DFT results

Task: estimate the optB88-vdW result for In5GaAs6 (P-4m2) (at 1.5 GPa).
Answer: cell volume per atom 28.2 Å3/atom